Q: What does HSE06 hybrid DFT give for F on Te's site in Cd3ZnTe4 [P-43m]?
A: The ε(+1/-1) − E_v is 1.30 eV and the E_c − ε(+1/-1) is 0.41 eV.